Simulation summary

gaseous Co(O2CH)2⁺, triplet, cation of: bis(formato)cobalt by r2SCAN-D4//ωB97X-D3(BJ) -> electronic energy of the quintet relative to the triplet 0.58 eV
gaseous Ru(NH2)⁻, triplet, anion of: amidoruthenium by ωB97M-V//ωB97X-D3(BJ) (remark: a ground state's spin is unsure; spin-contaminated) -> electronic energy of the quintet relative to the triplet 0.13 eV
gaseous MoOCl⁻, triplet, anion of: chlorooxomolybdenum by ωB97M-V//ωB97X-D3(BJ) (remark: a ground state's spin is unsure) -> electronic energy of the quintet relative to the triplet 0.14 eV
gaseous OsI3⁺, triplet, cation of: osmium triiodide by ωB97M-V//ωB97X-D3(BJ) -> electronic energy of the quintet relative to the triplet 0.23 eV
gaseous RuEt⁻, triplet, anion of: ethylruthenium by PBE0-D3(BJ)//ωB97X-D3(BJ) -> electronic energy of the quintet relative to the triplet 0.42 eV
gaseous MoBr(CO)3⁺, triplet, cation of: bromotricarbonylmolybdenum by ωB97M-V//ωB97X-D3(BJ) -> electronic energy of the quintet relative to the triplet 0.27 eV
gaseous PdOBr⁺, triplet, cation of: bromooxopalladium by r2SCAN-D4//ωB97X-D3(BJ) (remark: a ground state's spin is unsure) -> electronic energy of the quintet relative to the triplet 0.24 eV
gaseous Fe(C6H6), name: (benzene)iron by PBE0-D3(BJ)//ωB97X-D3(BJ) -> electronic energy of the quintet relative to the triplet 0.23 eV
gaseous MoBr(CO)2⁺, triplet, cation of: bromodicarbonylmolybdenum by PBE0-D3(BJ)//ωB97X-D3(BJ) (remark: a ground state's spin is unsure) -> electronic energy of the quintet relative to the triplet 0.27 eV
gaseous RuF2(NH2)⁻, triplet, anion of: amidodifluororuthenium by r2SCAN-D4//ωB97X-D3(BJ) -> electronic energy of the quintet relative to the triplet 0.33 eV
gaseous FeCpCl(CO), name: carbonylchloro(cyclopentadienyl)iron by r2SCAN-D4//ωB97X-D3(BJ) (remark: a ground state's spin is unsure) -> electronic energy of the quintet relative to the triplet 0.44 eV
gaseous Fe(allyl)⁺, triplet, cation of: (allyl)iron by PBE0-D3(BJ)//ωB97X-D3(BJ) (remark: a ground state's spin is unsure) -> electronic energy of the quintet relative to the triplet 0.02 eV
gaseous WF3⁻, triplet, anion of: tungsten trifluoride by ωB97M-V//ωB97X-D3(BJ) -> electronic energy of the quintet relative to the triplet 0.50 eV
gaseous V(OH)2⁻, triplet, anion of: dihydroxovanadium by PBE0-D3(BJ)//ωB97X-D3(BJ) (remark: a ground state's spin is unsure) -> electronic energy of the quintet relative to the triplet -0.01 eV
gaseous Ru(OAc)⁺, triplet, cation of: (acetato)ruthenium by B2GP-PLYP-D3(BJ)//ωB97X-D3(BJ) -> electronic energy of the quintet relative to the triplet 0.27 eV
gaseous TaHCl⁻, triplet, anion of: chlorohydridotantalum by PBE0-D3(BJ)//ωB97X-D3(BJ) (remark: a ground state's spin is unsure) -> electronic energy of the quintet relative to the triplet -0.04 eV
gaseous TaH, name: tantalum monohydride by PBE0-D3(BJ)//ωB97X-D3(BJ) (remark: a ground state's spin is unsure) -> electronic energy of the quintet relative to the triplet -0.21 eV
gaseous Ru(NMe2)⁻, triplet, anion of: (dimethylamido)ruthenium by r2SCAN-D4//ωB97X-D3(BJ) -> electronic energy of the quintet relative to the triplet 0.09 eV
gaseous IrI2⁺, triplet, cation of: iridium diiodide by PBE0-D3(BJ)//ωB97X-D3(BJ) (remark: a ground state's spin is unsure) -> electronic energy of the quintet relative to the triplet -0.04 eV
gaseous Mo(OMe)3⁻, triplet, anion of: trimethoxomolybdenum by PBE0-D3(BJ)//ωB97X-D3(BJ) -> electronic energy of the quintet relative to the triplet 0.06 eV
gaseous Ru(O)H⁺, triplet, cation of: hydridooxoruthenium by r2SCAN-D4//ωB97X-D3(BJ) (remark: a ground state's spin is unsure) -> electronic energy of the quintet relative to the triplet 0.00 eV
gaseous RhClBr⁺, triplet, cation of: bromochlororhodium by PBE0-D3(BJ)//ωB97X-D3(BJ) (remark: a ground state's spin is unsure) -> electronic energy of the quintet relative to the triplet -0.08 eV
gaseous RhFCl⁺, triplet, cation of: chlorofluororhodium by ωB97M-V//ωB97X-D3(BJ) (remark: a ground state's spin is unsure) -> electronic energy of the quintet relative to the triplet 0.21 eV
gaseous TaI2⁻, triplet, anion of: tantalum diiodide by r2SCAN-D4//ωB97X-D3(BJ) (remark: a ground state's spin is unsure) -> electronic energy of the quintet relative to the triplet -0.16 eV
gaseous WCl2(OH)⁻, triplet, anion of: dichloro(hydroxo)tungsten by r2SCAN-D4//ωB97X-D3(BJ) (remark: a ground state's spin is unsure) -> electronic energy of the quintet relative to the triplet -0.03 eV
gaseous Rh(O)H2⁺, triplet, rearranged, cation of: dihydridooxorhodium by r2SCAN-D4//ωB97X-D3(BJ) -> electronic energy of the quintet relative to the triplet 0.44 eV
gaseous RhOF, name: fluorooxorhodium by ωB97M-V//ωB97X-D3(BJ) -> electronic energy of the quintet relative to the triplet 0.53 eV
gaseous RuHF2⁺, triplet, cation of: difluorohydridoruthenium by PBE0-D3(BJ)//ωB97X-D3(BJ) -> electronic energy of the quintet relative to the triplet 0.06 eV
gaseous Co(NMe2), name: (dimethylamido)cobalt by ωB97M-V//ωB97X-D3(BJ) (remark: a ground state's spin is unsure; spin-contaminated) -> electronic energy of the quintet relative to the triplet 0.35 eV
gaseous RuFCl2⁺, triplet, cation of: dichlorofluororuthenium by B2GP-PLYP-D3(BJ)//ωB97X-D3(BJ) (remark: a ground state's spin is unsure) -> electronic energy of the quintet relative to the triplet 0.11 eV
gaseous WS, name: tungsten monosulfide by ωB97M-V//ωB97X-D3(BJ) (remark: a ground state's spin is unsure) -> electronic energy of the quintet relative to the triplet 0.23 eV
gaseous MnCp2⁺, triplet, cation of: bis(cyclopentadienyl)manganese by B2GP-PLYP-D3(BJ)//ωB97X-D3(BJ) -> electronic energy of the quintet relative to the triplet 0.80 eV